According to r2SCAN meta-GGA, Zr4O5N2 in I4cm, tetragonal has an electrons per atom (filled shells, Zr 4d) of 1.8, a band centre from the valence band top (filled shells, Zr 4d) of -3.54 eV, an electrons per atom (filled shells, O 2p) of 4.9, a band centre from the valence band top (filled shells, O 2p) of -3.35 eV, an electrons per atom (filled shells, N 2p) of 4.2 and a band centre from the valence band top (filled shells, N 2p) of -1.68 eV. According to r2SCAN+rVV10, HgCdIn2I4 in C2/m, monoclinic has an electrons per atom (filled shells, Hg 5d) of 10, a band centre from the valence band top (filled shells, Hg 5d) of -6.35 eV, an electrons per atom (filled shells, Cd 4d) of 10, a band centre from the valence band top (filled shells, Cd 4d) of -9.08 eV, an electrons per atom (filled shells, In 5s) of 1.9 and a band centre from the valence band top (filled shells, In 5s) of -3.56 eV.